r²SCAN predicts that a (100)-oriented slab of CoLaSi (about 8 Å thick (on the ordered crystal's own axes), with Sn for the outermost Si) has a workfunction of 3.05 eV.